Computed values

Pt9InSn2 [P4/mmm], neutral Pt vacancy (site 3 of 4), 24-atom cell by DFT (r2SCAN) → average DOS within approximately ±0.4 eV of the Fermi level 0.488 states/eV per atom
orthorhombic Ca2Pd2Si [Fdd2], Sc substituting for Ca, on 1 of 12 sublattice sites by DFT (PBEsol) → average DOS within approximately ±0.4 eV of the Fermi level 0.489 states/eV per atom
Cs2RbTiF6 [I4/m], Cl substituting for F (6-fold site), 1 in 18 by DFT (PBEsol) → average DOS within approximately ±0.4 eV of the Fermi level 0.387 states/eV per atom, spin polarisation in the vicinity of the Fermi level 97.28 %, net magnetic moment of the simulation cell (spin only) 3 μ_B, maximum atom-resolved spin moment 0.772 μ_B
rhombohedral Y2IrNi3 [R-3m], Au substituting for Ir, on 1 of 4 sublattice sites by hybrid DFT (HSE06) → average DOS within approximately ±0.4 eV of the Fermi level 0.516 states/eV per atom